Simulation summary

A C atom (bonded to 3 H and N; one of 10 alike) of intact adsorbed Ta(NMe2)5 on amorphous HfO<sub>2</sub> with 6.7 OH groups/nm² (at a coverage of 0.84/nm²) was studied in PBEsol ΔSCF on r2SCAN+rVV10 geometries (remark: its lab check passed, but had no case like this; one small patch, and a learned potential made the glass; a bond of the surface opens), where its core-level C 1s binding energy (from the vacuum level of the adsorbate-free surface, calibrated to one measured line) equals 289.92 eV.